alpha-scandium (10-12) surface; GGA-PBE; surface energy per unit area: 1.24 J m⁻²
B2 ScRu (100) surface (Pm-3m); GGA-PBE; surface energy per unit area: 2.10 J m⁻²
Mo5N6 (10-13) surface (P63/mcm); r²SCAN; surface energy per unit area: 2.02 J m⁻²
HfVGe (112) surface (I4/mmm); r2SCAN+rVV10; surface energy per unit area: 2.33 J m⁻²
rhombohedral strontium monouranate (01-12) surface; r2SCAN+rVV10; surface energy per unit area: 0.85 J m⁻²
lanthanum sulfofluoride (001) surface (P4/nmm); r2SCAN+D4; surface energy per unit area: 0.70 J m⁻²
Hf4CP (0001) surface (R3m); r²SCAN; surface energy per unit area: 1.90 J m⁻²
Ba2CuSi (001) surface (Pmmn); r²SCAN; surface energy per unit area: 0.39 J m⁻²
Ru2Si (012) surface (Pnma); r²SCAN; surface energy per unit area: 2.49 J m⁻²
ThFe2Si2 (001) surface (I4/mmm), spin-unpolarized; GGA-PBE; surface energy per unit area: 1.65 J m⁻²
W2O3Se5 (021) surface (Cc); r2SCAN+rVV10 (remark: perhaps lowered by a distortion); surface energy per unit area: 0.20 J m⁻²
delafossite CuCoO2 (R-3m), (01-12) surface, no spin; r²SCAN; surface energy per unit area: 1.30 J m⁻²
yttrium hypocarbide electride (10-17) surface; r2SCAN+rVV10; surface energy per unit area: 1.17 J m⁻²
C15 ThRu2 (100) surface, alternative slab cut; GGA-PBE; surface energy per unit area: 1.91 J m⁻²
RbBaPt4 (111) surface (F-43m); GGA-PBE; surface energy per unit area: 0.69 J m⁻²
LaRe3B2 (10-11) surface (P6/mmm); GGA-PBE; surface energy per unit area: 1.89 J m⁻²
LiCaPtSn (331) surface (F-43m); r²SCAN; surface energy per unit area: 0.68 J m⁻²
La3Al2Ge2 (Immm), (001) surface; GGA-PBE; surface energy per unit area: 0.54 J m⁻²
RbNi2As2 (001) surface (I4/mmm), alternative slab cut, spin polarization off; r²SCAN; surface energy per unit area: 0.59 J m⁻²
YNi2Ir3 (10-10) surface (P6/mmm), spin-unpolarized; r²SCAN; surface energy per unit area: 2.37 J m⁻²
cubic antiperovskite Ba3SnO (100) surface; GGA-PBE; surface energy per unit area: 0.55 J m⁻²
RhPtGe (102) surface (Pnma); r²SCAN; surface energy per unit area: 1.60 J m⁻²
B2 TiOs (100) surface (Pm-3m); GGA-PBE; surface energy per unit area: 3.15 J m⁻²
rutile SnO2 (P42/mnm), (110) surface; r2SCAN+rVV10; surface energy per unit area: 1.57 J m⁻²